First-principles data

Q: What does rev-vdW-DF2 give for Ti(cyclo[CCHCHCHCH])Cl3 adsorbed on N/Ti-terminated TiN(100)?
A: The d_min(Ti–N), adsorbate Ti to surface N is 1.97 Å, the shortest adsorbate-surface Ti-Ti bond length is 2.85 Å, the d_min(C–Ti), adsorbate C to surface Ti is 2.26 Å, the d_min(Cl–Ti), adsorbate Cl to surface Ti is 2.50 Å, the d(Ti–C) in the adsorbate is 2.18 Å and the d_max(C-C) within the adsorbate is 1.46 Å.